Calculated properties

Sc3RbO5 in R32 was studied in DFT-r2SCAN, where its net magnetization equals 0.0 μB per atom.